Computed values

When tungsten atom replacing nickel at the Σ3 [1-10](112) symmetric tilt grain boundary in NiAl of CsCl type (1 solute atom per 0.80 nm²) is calculated with r2SCAN (remark: not checked against measurements), the solute segregation energy to the energetically preferred site from a substitutional site in bulk NiAl (negative if bound) is -0.59 eV.